Formula; System; Functional; Remark; Ionization energy [eV]
InSbSeTe2; sheet, +3% biaxial strain in its plane; DFT-PBE; doubtful; 5.61